r2SCAN with semicore states gives an O atom (bonded to 2 In and 2 Ga at 1.83 to 2.33 Å) in a-InGaO (In:Ga = 1:2) (defect-free, melt-quenched sample 3) (remark: such values missed their lab check; a learned potential made the glass) a ¹⁷O quadrupolar coupling constant C_Q of -2.31 MHz.
LAK on r2SCAN geometries gives an O atom (bonded to 1 In and 2 Ga at 1.84 to 2.19 Å) in In-Ga-Zn oxide (amorphous, 1:4:1 metal atomic ratio) (defect-free, melt-quenched sample 8) (remark: such values missed their lab check; a learned potential made the glass) a ¹⁷O quadrupolar coupling constant C_Q of 4.95 MHz.
r2SCAN meta-GGA gives an O atom (bonded to 1 In, 1 Ga and 1 Zn; 3.62 Å from the defect) at an O vacancy with one H 4.0 Å away (charge -1; as H on metal; the missing O was bonded to 1 In, 1 Ga and 1 Zn; the metals nearest to the vacant site are Ga at 1.4 Å, In at 1.7 Å, Zn at 2.2 Å, Zn at 3.3 Å and In at 3.5 Å) in InGaZnO4 in the amorphous state (remark: such values missed their lab check; a learned potential made the glass; metals trap two of the electrons, and in HSE06 such forms are almost never as stable as charge +1) a ¹⁷O quadrupolar coupling constant C_Q of 4.54 MHz and an EFG asymmetry parameter η of 0.55.
LAK on r2SCAN geometries gives an O atom (bonded to 3 In; 3.37 Å from the defect) at an O vacancy (charge +2; the missing O was bonded to 3 In; nearest metals In at 2.3 Å, In at 2.5 Å, In at 2.8 Å, In at 3.2 Å and In at 3.2 Å) in a-InZnO (In:Zn = 5:1) (remark: such values missed their lab check; a learned potential made the glass) a ¹⁷O quadrupolar coupling constant C_Q of 4.39 MHz.
HSE06 on r2SCAN geometries predicts that an O atom (bonded to 1 Ga and 3 Zn; 2.65 Å from the defect) at an O vacancy holding one H (charge -1; as H on metal; the missing O was bonded to 2 Ga and 1 Zn; nearest metals Ga at 1.4 Å, Ga at 2.0 Å, Zn at 2.0 Å, Ga at 3.3 Å and Ga at 3.5 Å) in amorphous Ga-Zn oxide (Ga:Zn = 1:1) (remark: such values missed their lab check; a learned potential made the glass; metals trap two of the electrons; includes a lasting rearrangement of the glass) has a ¹⁷O quadrupolar coupling constant C_Q of 2.28 MHz.
LAK on r2SCAN geometries predicts that an O atom (bonded to 2 In, 1 Ga and 1 Zn; to 3 In and 1 Ga without the defect; 2.76 Å from the defect) at an O vacancy holding one H (charge +1; as H on metal; the missing O was bonded to 2 In and 1 Ga; nearest metals Ga at 1.8 Å, In at 2.5 Å, In at 2.5 Å, Zn at 3.2 Å and In at 3.6 Å) in In-Ga-Zn oxide (amorphous, 5:1:6 metal atomic ratio) (remark: such values missed their lab check; a learned potential made the glass) has a ¹⁷O quadrupolar coupling constant C_Q of -3.95 MHz.
HSE06 on r2SCAN geometries predicts that an O atom (bonded to 3 Ga and 1 Zn; to 2 Ga and 1 Zn without the defect; 2.74 Å from the defect) at an O vacancy holding one H (charge +1; as H on metal; the missing O was bonded to 3 Ga; nearest metals Ga at 1.6 Å, Ga at 1.9 Å, Ga at 3.0 Å, Ga at 3.2 Å and Ga at 3.6 Å) in amorphous Ga-Zn oxide (Ga:Zn = 5:1) (remark: such values missed their lab check; a learned potential made the glass; includes a lasting rearrangement of the glass) has a ¹⁷O quadrupolar coupling constant C_Q of 2.01 MHz.
HSE06 on r2SCAN geometries gives an O atom (bonded to 1 In and 2 Ga; 2.82 Å from the defect) at interstitial H (charge -1; as a hydroxyl; nearest metals Ga at 2.4 Å, Zn at 2.6 Å, In at 2.8 Å, Ga at 3.0 Å and Ga at 3.1 Å) in In-Ga-Zn oxide (amorphous, 2:3:1 metal atomic ratio) (remark: such values missed their lab check; a learned potential made the glass; metals trap two of the electrons, and in HSE06 such forms are almost never as stable as charge +1; includes a lasting rearrangement of the glass) a ¹⁷O quadrupolar coupling constant C_Q of 3.73 MHz.
r2SCAN meta-GGA predicts that an O atom (bonded to 2 In and 1 Ga; to 2 In and 2 Ga without the defect; 2.66 Å from the defect) at an O vacancy (charge +2; the missing O was bonded to 2 In and 2 Ga; nearest metals Ga at 2.0 Å, Ga at 2.1 Å, In at 2.4 Å, In at 2.5 Å and Ga at 3.2 Å) in amorphous In-Ga oxide (In:Ga = 1:1) (remark: such values missed their lab check; a learned potential made the glass) has a ¹⁷O quadrupolar coupling constant C_Q of 5.43 MHz and an EFG asymmetry parameter η of 0.43.
LAK on r2SCAN geometries predicts that an O atom (bonded to 3 In and 1 Ga at 1.99 to 2.25 Å) in amorphous In-Ga oxide (In:Ga = 2:1) (defect-free, quenched sample 4) (remark: such values missed their lab check; a learned potential made the glass) has a ¹⁷O quadrupolar coupling constant C_Q of 2.35 MHz.
r2SCAN meta-GGA gives an O atom (bonded to 1 In and 2 Ga; 2.88 Å from the defect) at an O vacancy holding two H (charge 0; as two H on metals; the missing O was bonded to 2 In and 2 Ga; nearest metals Ga at 1.8 Å, In at 2.3 Å, Ga at 2.5 Å, In at 2.6 Å and Ga at 3.5 Å) in a-InGaO (In:Ga = 3:1) (remark: such values missed their lab check; a learned potential made the glass) a ¹⁷O quadrupolar coupling constant C_Q of 3.67 MHz and an EFG asymmetry parameter η of 0.32.
r2SCAN meta-GGA predicts that an O atom (bonded to 1 In, 1 Ga and 2 Zn; 2.91 Å from the defect) at interstitial H (charge -1; as a hydroxyl; nearest metals Ga at 2.3 Å, Ga at 2.5 Å, Ga at 2.6 Å, Zn at 2.6 Å and In at 2.6 Å) in In-Ga-Zn oxide (amorphous, 2:1:2 metal atomic ratio) (remark: such values missed their lab check; a learned potential made the glass; metals trap two of the electrons, and in HSE06 such forms are almost never as stable as charge +1; includes a lasting rearrangement of the glass; the sign means little, as η is near 1) has a ¹⁷O quadrupolar coupling constant C_Q of 3.94 MHz and an EFG asymmetry parameter η of 0.92.